{"formula": "orthorhombic CsAsSe₂", "sg": "Pbca, #61", "case": "bromine substitutional on selenium, Wyckoff position 8c at (0.14, 0.03, 0.42)", "xc": "r²SCAN+rVV10 with HSE06 band edges", "ε(+1/0) − E_v [eV]": 0.79, "E_c − ε(+1/0) [eV]": 1.21, "ε(0/-1) − E_v [eV]": 1.24, "E_c − ε(0/-1) [eV]": 0.76}